- Al(CH<sub>2</sub>CHCH<sub>2</sub>)I(a) → Al(CH<sub>2</sub>CHCH<sub>2</sub>)(a) + I(a) on RhAl(110)-Al/Rh: r2SCAN+rVV10//rev-vdW-DF2 (remark: the same calculation in rev-vdW-DF2 missed its lab check; DFT didn't follow the whole path) forward activation barrier from the adsorbed reactant 0.09 eV
- reaction cyclo[CH(CH(CH3)2)CH2CH2CH(CH3)CH2CH2]* → cyclo[C(CH(CH3)2)CH2CH2CH(CH3)CH2CH2]* + H* on Ru(0001): rev-vdW-DF2 (remark: this method missed its lab check) forward activation barrier from the adsorbed reactant 0.96 eV, E<sub>TS</sub> − E(gas-phase reactant) -0.14 eV
- SiHF<sub>2</sub>* → SiF<sub>2</sub>* + H* on the Si-terminated TaSi<sub>2</sub>(10-12) surface: r2SCAN+rVV10//rev-vdW-DF2 (remark: the same calculation in rev-vdW-DF2 missed its lab check) forward activation barrier from the adsorbed reactant 0.30 eV
- fragmentation of adsorbed SiF<sub>2</sub>N(CH<sub>3</sub>)<sub>2</sub> into N(CH<sub>3</sub>)<sub>2</sub> and SiF<sub>2</sub> adspecies on Si-terminated Mo<sub>3</sub>Si(110): optB88-vdW//rev-vdW-DF2 (remark: the same calculation in rev-vdW-DF2 missed its lab check) forward activation barrier from the adsorbed reactant 0.93 eV
- RhCl(CO)<sub>2</sub>* → RhCl(CO)* + CO* on Rh(111): r2SCAN+rVV10//rev-vdW-DF2 (remark: the same calculation in rev-vdW-DF2 missed its lab check; the slab's lower magnetic state isn't used) forward activation barrier from the adsorbed reactant 0.31 eV, E<sub>TS</sub> − E(gas-phase reactant) -3.82 eV
- elementary step cyclo[C(O)CH<sub>2</sub>CHCHCHCH<sub>2</sub>CH<sub>2</sub>CH]* → cyclo[C(O)CH<sub>2</sub>CHCHCHCHCH<sub>2</sub>CH]* + H* on the Cu(111) surface: optB88-vdW//rev-vdW-DF2 (remark: the same calculation in rev-vdW-DF2 missed its lab check) forward activation barrier from the adsorbed reactant 0.84 eV
- dissociation of adsorbed SiN into adsorbed N and Si on the Al-terminated γ-TiAl(110) surface: r2SCAN+rVV10//rev-vdW-DF2 (remark: the same calculation in rev-vdW-DF2 missed its lab check; the slab's lower magnetic state isn't used) forward activation barrier from the adsorbed reactant 0.33 eV
- CH<sub>2</sub>C* → CH<sub>2</sub>* + C* on Ni(111): rev-vdW-DF2 (remark: this method missed its lab check) forward activation barrier from the adsorbed reactant 1.60 eV